Calculated properties

We ran B1WC on GaAl2P3 (space group Pmn21) and found that its computed minimum vertical band gap is 2.271 eV. We ran HSE on W8AlC3 (space group P422, no. 89) and found that its density of electronic states g(E) within roughly 0.4 eV on either side of the Fermi level is 0.408 states/eV per atom and its Γ-point frequency of the computational cell's topmost phonon branch is 691.6 cm^-1. When LuTaP2 (space group P63/mmc, no. 194) is calculated with r²SCAN, the crystal density is 9.677 g/cm^3, the mean nearest-neighbor separation is 2.584 Å, the cell length a is 3.625 Å, the lattice parameter c is 12.60 Å and the mean bond length between the P site and its 6 nearest neighbours is 2.621 Å. When Cu2Sc2S3Te (space group C2) is calculated with HSE (remark: doubtful: it includes the strain energy of another functional's geometry), the E_f is -1.27 eV per atom. When TaNbCSe2 (space group P3m1, no. 156) is calculated with r2SCAN+rVV10, the density of electronic states g(E) within roughly 0.2 eV on either side of the Fermi level is 0.197 states/eV per atom. When LaInGaAl2 (space group Cmcm, no. 63) is calculated with HSE, the cell volume per atom is 22.4 Å³ per atom. We ran r²SCAN on In5PAs2Sb2 (space group Imm2) (+2.4% shear strain between [100] and [001]) and found that its mean nearest-neighbor separation is 2.648 Å, its shortest In nearest-neighbour distance is 2.573 Å and its longest In–neighbour distance in the first coordination sphere is 2.828 Å. We ran WC on Ta2RhAl3 (space group P63/mmc) and found that its density of electronic states g(E) within roughly 0.4 eV on either side of the Fermi level is 0.579 states/eV per atom.